Crystal, System, Theory, Remark, Result
reaction Si2Cl6* → SiCl2SiCl3* + Cl* on Si-terminated PtSi(011) (axes b < a < c) precovered with 3.8 CH3 per nm², 1.58 nm² cell, rev-vdW-DF2, this method missed its lab check on clean surfaces' barriers; DFT didn't follow the whole path, "activation barrier from the adsorbed reactant 0.47 eV; energy of the transition state relative to the gas-phase reactant -0.12 eV; energy of the transition state less that on the clean surface, both relative to the gas -0.02 eV"
AlH(CH₃)₂* → Al(CH₃)₂* + H* on Ir-precovered Al/Ir-terminated IrAl(110) (15.6 Ir/nm²), 1.02 nm² cell, rev-vdW-DF2, this method missed its lab check on clean surfaces' barriers; a bond is so stretched that an adsorbate may be little more than its pieces; a pose with a barely broken bond is lower; an adsorbed state may be short-lived; it may split as it lands, activation barrier from the adsorbed reactant 0.42 eV
reaction Ti(N(CH3)2)2Cl2* → Ti(CH3NCH2)(N(CH3)2)Cl2* + H* on Si-terminated C54-TiSi2(111) precovered with 7.3 CH3 per nm², 1.36 nm² cell, optB88-vdW//rev-vdW-DF2, the same calculation in rev-vdW-DF2 missed its lab check on clean surfaces' barriers; the surface itself rearranges; the layer rearranges into a lower form than its reference; an adsorbed state may be short-lived; the layer has a lower arrangement that the search missed; counts from the reactant's rearranged layer; may include a further rebuilding of the surface, activation barrier from the adsorbed reactant 1.48 eV
the reaction RuCl2(CO)3* → RuCl(CO)3* + Cl* on Al-terminated RuAl(100) precovered with 13.0 H per nm², 1.07 nm² cell, optB88-vdW//rev-vdW-DF2, "the same calculation in rev-vdW-DF2 missed its lab check on clean surfaces' barriers; the layer rearranges into a higher form than its reference, and a lower one may exist; it may split as it lands", activation barrier from the adsorbed reactant 0.21 eV
the reaction MoO2I2* → MoO2I* + I* on Mo(110) precovered with 10.7 H per nm², 1.12 nm² cell, RPBE//rev-vdW-DF2, it may split as it lands, activation barrier from the adsorbed reactant 0.06 eV
Si₃H₈* → SiH₃SiHSiH₃* + H* on Ni/Si-terminated NiSi(111) with 8.6 preadsorbed CO per nm², 1.16 nm² cell, r2SCAN+rVV10//rev-vdW-DF2, "the same calculation in rev-vdW-DF2 missed its lab check on clean surfaces' barriers; the surface itself rearranges; the barrier may be too high, as the path starts above the reactants' lowest state; the layer rearranges into a higher form than its reference, and a lower one may exist", activation barrier from the adsorbed reactant 1.77 eV
HCHO* → CH₂* + O* on Ru(0001) precovered with 1.3 dmpd nm⁻², "1.59 nm² cell, dmpd: 2,4-dimethylpentadienyl", RPBE//rev-vdW-DF2, -, activation barrier from the adsorbed reactant 1.08 eV; reverse activation barrier from the separately adsorbed products 2.01 eV
reaction Rh(C2H4)2(Cp)* → Rh(C2H4)2* + (Cp)* on Rh(111) precovered with 10.2 O per nm², 1.57 nm² cell, optB88-vdW//rev-vdW-DF2, "the same calculation in rev-vdW-DF2 missed its lab check on clean surfaces' barriers; includes a transfer of charge that depends on the cell, and is probably overstated; the barrier may be too high, as the path starts above the reactants' lowest state; DFT didn't follow the whole path", activation barrier from the adsorbed reactant 1.47 eV
the reaction BH2OC(CH3)(CHC(CH3)(O))* → BHOC(CH3)(CHC(CH3)(O))* + H* on Co(0001), -, optB88-vdW//rev-vdW-DF2, "the same calculation in rev-vdW-DF2 missed its lab check; a lower, chelated state may have been missed", activation barrier from the adsorbed reactant 0.21 eV
reaction CH3C* → CH3* + C* on Al/Cu-terminated η2-CuAl(001) (axes b < c < a), -, optB88-vdW//rev-vdW-DF2, the same calculation in rev-vdW-DF2 missed its lab check, activation barrier from the adsorbed reactant 1.79 eV
the reaction HCl* → Cl* + H* on Si-terminated IrSi(011) (axes b < a < c) precovered with 8.9 Cl per nm², 1.57 nm² cell, r2SCAN+rVV10//rev-vdW-DF2, the same calculation in rev-vdW-DF2 missed its lab check on clean surfaces' barriers, "activation barrier from the adsorbed reactant 0.03 eV; reverse activation barrier from the separately adsorbed products 1.03 eV; energy of the transition state less that on the clean surface, both relative to the gas 0.15 eV"
CH₂CH(ads) → C₂H₂(ads) + H(ads) on Al/Cu-terminated θ-CuAl₂(101), -, rev-vdW-DF2, this method missed its lab check, activation barrier from the adsorbed reactant 1.17 eV